Computed values

| Crystal | Symmetry | Case | Method | Remark | Surface energy [J/m2] |
|---|---|---|---|---|---|
| Fe3Mn4CaO12(310) slab | Im-3 | - | r2SCAN | perhaps lowered by a distortion | 1.2 |
| LiBr (lithium bromide) | F-43m | (210)-oriented surface | r2SCAN | - | 0.3 |
| Pd2CdPb | Fm-3m | (211) surface | r2SCAN+rVV10 | - | 1.1 |
| KSrTiRuO6 | Pmmm | (111) surface | r2SCAN | - | 1.5 |